DFT results

Compound; Case; Theory; Remark; Result
OH-terminated α-cristobalite SiO₂(101) bearing 4.9 single Si–OH groups per square nanometer; "N atom (in a molecule with no bond to the surface; bonded to 2 C and Mo; one of 4 alike) of intact adsorbed Mo(NMe2)4, adsorbate coverage of 0.61 per nm²"; PBEsol ΔSCF on r2SCAN+rVV10 geometries; its lab check passed, but had no case like this; N 1s binding energy (referenced to the vacuum level of the adsorbate-free surface, calibrated to one measured line) 403.31 eV
bare β-Si3N4(10-10); "N atom (in C2H6N; bonded to 2 C, and to Si of the surface) of reacted Hf(NMe2)4 (split into C6H17HfN3 (on N and Si), H (on N) and C2H6N (on Si)), coverage 0.76 per nm²"; HSE06 ΔSCF on r2SCAN+rVV10 geometries; "its lab check passed, but had no case like this; other products may be lower"; "N 1s binding energy (referenced to the vacuum level of the adsorbate-free surface, calibrated to one measured line) 404.73 eV; nitrogen 1s core-electron binding energy shift (ΔCEBE) from the same level in the substrate 1.14 eV"
HfO₂(-111) (monoclinic, hydroxylated, 2.3 terminal OH + 2.3 bridging OH + 2.3 H₂O per nm²); "N atom (bonded to 2 H and C, and to Hf of the surface; donating an H bond to O) of intact adsorbed aniline, adsorbate coverage of 0.76 per nm²"; r2SCAN ΔSCF on r2SCAN+rVV10 geometries; its lab check passed, but had no case like this; N 1s binding energy (referenced to the vacuum level of the adsorbate-free surface, calibrated to one measured line) 405.00 eV
hydroxylated α-Al2O3(0001), with 15.3 bridging OH per nm²; "N atom (in a molecule with no bond to the surface; bonded to C and W; one of 2 alike) of intact adsorbed W(NtBu)2(NMe2)2, coverage 0.73 per nm²"; r2SCAN ΔSCF on r2SCAN+rVV10 geometries; its lab check passed, but had no case like this; N 1s binding energy (referenced to the vacuum level of the adsorbate-free surface, calibrated to one measured line) 401.44 eV